Calculated properties

PBE predicts that IrCoAl2 (space group P4/mmm) has a net spin moment of 0.06 μB/atom.
PBE predicts that tetragonal Ba2HfTaO6 (space group P4/mmm) has a calculated band gap of 0.00 eV.